First-principles data

[DFT (PBE)] NbP (niobium phosphide) in P-6m2, neutral O interstitial (O(i)), 36-atom cell: N(E) within ~0.4 eV of EF = 0.272 states/eV per atom
[DFT-LDA] intermetallic CoAl3 in Pm-3m, Pb atom occupying an Al lattice site (Pb(Al)), 1 in 24: N(E) within ~0.4 eV of EF = 0.469 states/eV per atom
[r2SCAN meta-GGA] Nb2AsP in Imm2: N(E) within ~0.4 eV of EF = 0.246 states/eV per atom
[DFT (PBE)] Sn6Ge3Si5 in Cm, Sb atom occupying a Sn lattice site (Sb(Sn)) (site 2 of 6), 16.7% Sb: N(E) within ~0.4 eV of EF = 0.249 states/eV per atom
[SCAN] A15 Nb3Ge in Pm-3n, neutral C interstitial (C(i)), 32-atom cell: N(E) within ~0.4 eV of EF = 0.826 states/eV per atom
[revPBE] Co in Fm-3m, neutral Co vacancy, 27-atom cell: N(E) within ~0.4 eV of EF = 1.142 states/eV per atom, spin polarization P close to the Fermi level = -63.72 %, net μ_spin per cell = 41.75 μB, maximum local spin moment = 1.688 μB
[r2SCAN meta-GGA] intermetallic AgAl5 in C2/m, Ga atom occupying an Al lattice site (Ga(Al)) (next to 2 Ag and 10 Al), 1 in 30: N(E) within ~0.4 eV of EF = 0.331 states/eV per atom
[DFT-LDA] Y3Sb2P in Immm: N(E) within ~0.4 eV of EF = 0.186 states/eV per atom
[AM05] intermetallic Ru2CoNi3Al6 in Cmmm, neutral C interstitial (C(i)), 36-atom cell: N(E) within ~0.4 eV of EF = 0.427 states/eV per atom
[DFT (PBEsol)] intermetallic TaNbCo6 in Fm-3m, Zr atom occupying a Ta lattice site (Zr(Ta)), 1 in 4: N(E) within ~0.4 eV of EF = 1.135 states/eV per atom
[r2SCAN+D3(BJ)] WSnS4 (tungsten tin sulfide) in Imma: N(E) within ~0.4 eV of EF = 0.363 states/eV per atom
[DFT (PBEsol)] hexagonal Laves phase YOs2, Gd atom occupying an Y lattice site (Gd(Y)), 1 in 12: N(E) within ~0.4 eV of EF = 0.934 states/eV per atom, spin polarization P close to the Fermi level = 0.02 %, net μ_spin per cell = 6.848 μB, maximum local spin moment = 6.785 μB